Simulation summary

## amorphous Ga-Zn oxide (Ga:Zn = 5:1), Ga atom (bonded to 4 O; 3.88 Å from the defect) at an O vacancy (charge +2; the missing O was bonded to 2 Ga and 1 Zn; nearest metals Ga at 2.0 Å, Ga at 2.1 Å, Zn at 2.5 Å, Ga at 3.6 Å and Zn at 3.7 Å)
LAK on r2SCAN geometries results
remark: such values missed their lab check; a learned potential made the glass
quadrupole coupling C_Q of ⁷¹Ga: -20.8 MHz

## N_O defect in a-In-Ga-Zn-O with a cation ratio of In:Ga:Zn = 1:4:1, in place of an O atom that had three Ga nearest neighbors at 1.85, 1.91 and 2.01 Å
HSE06 hybrid DFT results
remark: a learned potential made the glass; not checked against measurements, and a related check on crystals missed; a single hole may be bound too weakly; one site in one model; includes a lasting rearrangement of the glass
effective correlation energy U: -0.89 eV

## adsorbed CH3O on Mo(110) with preadsorbed (CH3)3CN at 2.9 per nm², lateral cell area: 1.75 nm²
rev-vdW-DF2 results
shortest bond from adsorbate O to surface Mo: 2.13 Å
C-H bond length within the adsorbate: 1.10 Å
C-O bond length within the adsorbate: 1.44 Å

## surface step SiClN(CH3)2* → N(CH3)2* + SiCl* on molybdenum/silicon-terminated tetragonal MoSi2(110)
rev-vdW-DF2 results
N-Si distance in the transition state (breaking bond): 2.64 Å
magnitude of the transition state's imaginary frequency (rigid slab): 148 cm-1
net Bader charge on the adsorbate in the transition state: -0.65 e
zero-point correction to the forward barrier: -0.07 eV

## diamond(111), with one H on each top C atom, band of the bend of CH bonded to three C (mixed with the motion of the slab's own bonds; 8 modes per cell) at the reacting site after the step C-H* + Hf(NMe2)4 → C-Hf(NMe2)3* + HNMe2, 0.9 nm² cell
r2SCAN+rVV10 results
remark: not checked against measurements; the product may have lower forms
infrared intensity (per cell, field normal to the surface): 1.4 km/mol

## monoclinic HfO2 (P21/c), Al on Hf's site next to Ta on Hf's site, charge -1, spin 1/2, about C1 symmetry, nucleus: Hf with 7 O at 2.04 to 2.27 Å, 3.45 Å from the atom with the most spin
DD-PBE0 on HSE06 geometries results
net spin on the atom (in its Voronoi cell): 0.007 electrons

## homogeneous gas-phase protolytic reaction between ReF6 and H2O2 producing Re(OOH)F5 and HF
PW6B95-D3(BJ)//ωB97X-D3(BJ) results
remark: the same calculation in ωB97M-V missed its lab check on transition metals' reaction enthalpies; strong spin-orbit coupling is left out
reaction enthalpy at 298 K: -27.2 kJ/mol

## β-Si3N4(0001) surface terminated with 6.0 NH2 and 6.0 NH per nm², band of the rock of CH3 bonded to Si (mixed with the antisymmetric Si-C stretch of CH3 bonded to Si; the 3rd highest in wavenumber of 3 such; one mode per cell) at the reacting site after the step N-H* + SiMe3Cl → N-SiMe2Cl* + CH4, A_cell = 1.5 nm²
GGA-PBEsol results
remark: not checked against measurements; the product may have lower forms; rough, from few k-points
infrared intensity (per cell, summed over both in-plane directions): 4.7 km/mol